{"compound": "NaK₂Br₃", "space_group": "I4/mmm, #139", "method": "DD-r2SCANH", "calculated band gap [eV]": 7.4}
{"compound": "CaCdO₂", "space_group": "P4/mmm, #123", "method": "PET-OMat-S (machine-learned potential)", "remark": "without LO-TO splitting", "ω_max(Γ) [1/cm]": 373}
{"compound": "KClF2", "space_group": "C2/m", "method": "PET-MAD-S 1.6+D3(BJ) (machine-learned potential)", "remark": "doubtful: it relaxed to a cell whose proportions differ from the given one's by over 8%", "cell volume per atom [Å³ per atom]": 20}
{"compound": "MgZnCuInS₄", "space_group": "I4̄, #82", "system": "+6.75% shear strain between [001] and [110]", "method": "DFT-LDA", "calculated lowest direct bandgap [eV]": 0.749}
{"compound": "InGaSe₂", "space_group": "P2₁/m, #11", "method": "PET-OMAD-S (machine-learned potential)", "formation energy [eV/atom]": -0.4}
{"compound": "HfIrPdIn", "space_group": "F-43m", "method": "r²SCAN", "formation energy [eV/atom]": -0.7}
{"compound": "CuSnBi", "space_group": "P6₃mc, #186", "method": "GGA-PBEsol", "lowest zone-center optical phonon frequency (negative if imaginary) [1/cm]": 36.63}
{"compound": "LaCu₄In", "space_group": "F4̄3m, #216", "system": "+1% biaxial strain in the (001) plane", "method": "PET-OMat-S (machine-learned potential)", "remark": "without LO-TO splitting", "ω_max(Γ) [1/cm]": 209}
{"compound": "RbFeSe₂", "space_group": "I4̄m2, #119", "method": "HSE", "remark": "not the ground state; doubtful: it relaxed to a cell whose proportions differ from the given one's by over 8%", "largest local spin magnetic moment μ_spin [μ_B]": 3.973, "expt.": "RbFeSe2 (C2/c): ordered moment = 2.66 μB (for Fe, moment perpendicular to chain)"}
{"compound": "SnSi₅", "space_group": "P2/m, #10", "system": "on the lattice of GeSi5", "method": "mTASK", "remark": "doubtful: the gap is so narrow that the bands may be crossed or inverted", "calculated lowest direct bandgap [eV]": 0.220}
{"compound": "Fr5CuO2Po", "space_group": "P4/mmm", "method": "HSE", "calculated lowest direct bandgap [eV]": 1.315}
{"compound": "BeAg₂I₄", "space_group": "I4̄2m, #121", "method": "mBJ", "calculated lowest direct bandgap [eV]": 3.735}
{"compound": "LaY₄Cu", "space_group": "P4/mmm, #123", "method": "r²SCAN", "N(E) within ~0.2 eV of EF [states/eV per atom]": 1.548, "isotropically averaged Drude plasma energy [eV]": 3.311, "basal-plane Drude plasma energy ħω_p [eV]": 3.770, "intraband plasma energy for polarisation parallel to the c axis [eV]": 2.111, "product of resistivity and electron mean free path, averaged over directions [10⁻¹⁶ Ω m²]": 13.56, "ρλ figure of merit for basal-plane transport [10⁻¹⁶ Ω m²]": 11.13}
{"compound": "BaSr₃O₄", "space_group": "Pm3̄m, #221", "system": "-1% biaxial strain in the (001) plane", "method": "mBJ", "calculated lowest direct bandgap [eV]": 4.013}
{"compound": "Mg₂Zn₃Se₅", "space_group": "I4/mmm, #139", "method": "r2SCAN+D3(BJ)-ATM", "cell volume per atom [Å³ per atom]": 19}
{"compound": "monoclinic HfO2", "space_group": "P21/c", "system": "-3.6% uniaxial strain along [100]", "method": "r²SCAN", "strain-induced change in total energy [meV/atom]": 11.30, "uniaxial tensile stress (negative in compression) [GPa]": -8.184}
{"compound": "Si3Ge5", "space_group": "P-43m", "method": "TPSS", "remark": "doubtful: it includes the strain energy of another functional's geometry", "formation energy [eV/atom]": 0.0}
{"compound": "CuAsTe", "space_group": "P3̄m1, #164", "method": "HISS+SOC", "N(E) within ~0.2 eV of EF [states/eV per atom]": 0.241}
{"compound": "Al₂PAs", "space_group": "R3̄m, #166", "method": "TASK", "calculated lowest direct bandgap [eV]": 1.169}
{"compound": "BiOF", "space_group": "P6₃mc, #186", "method": "r2SCAN+D3(BJ)-ATM", "static dielectric constant": 127}
{"compound": "Ta₄Cr₃", "space_group": "I4/mmm, #139", "method": "DFT-LDA", "N(E) within ~0.2 eV of EF [states/eV per atom]": 1.106}
{"compound": "Hf₂TiNbN₄", "space_group": "P2/m, #10", "method": "r²SCAN", "lattice parameter a [Å]": 5.392, "unit-cell edge length b [Å]": 3.144, "lattice constant c [Å]": 5.466, "density [g/cm³]": 10.54, "mean nearest-neighbour distance [Å]": 2.205, "lattice angle β of the conventional cell [degrees]": 109.6}
{"compound": "BaEu₄Li", "space_group": "P4/mmm, #123", "method": "GGA-PBEsol", "remark": "without LO-TO splitting", "ω_max(Γ) [1/cm]": 254}
{"compound": "ScPt₆Zn", "space_group": "P4/mmm, #123", "method": "PET-OMat-S (machine-learned potential)", "lowest zone-center optical phonon frequency (negative if imaginary) [1/cm]": 74.77}